Simulation summary

At the GFN1-xTB (tight binding) level, a neutral Se vacancy in NbWS2Se2 in P-6m2 (24-atom cell) shows a mean density of states in a window of roughly ±0.4 eV centred on EF of 0.473 states/eV per atom.